Computed values

formula  space group  method  remark  ΔE$_{mix}$ vs. C2 SrCaN$_{4}$ and C2 BaCaN$_{4}$ [meV atom⁻¹]
BaSrCa2N8  P2  r2SCAN+D4  doubtful: it includes the strain energy of another functional's geometry  7.316